Computed values

[r2SCAN+SOC] TaNbC2 (P-3m1), (10-10) surface, 13.5 Å film: work function φ = 4.60 eV
[GGA-PBEsol] TiPdSi2 (0 1 0) surface (P2_1/m, monoclinic), 7.0 Å slab: work function φ = 4.54 eV
[GGA-PBEsol] rock-salt ScN (1 1 0) surface, 16.0 Å slab (remark: doubtful): work function φ = 3.33 eV
[DFT-LDA] Ti4S4TeSe3, P_{Se} in a sheet, 1/9 substitution (remark: doubtful): work function φ = 5.64 eV